Ti3AlC [Pm-3m], neutral C-on-Al antisite, 35-atom cell, from the pure elements
functional: PET-OMAD-S (machine-learned potential)
formation energy: 2.53 eV

rhombohedral ordered Zr₀.₅Ti₀.₅N [R3̄m], (101̄0)-oriented surface, film 4.5 angstroms in thickness
functional: DFT (PBEsol)
calculated band gap: 0.00 eV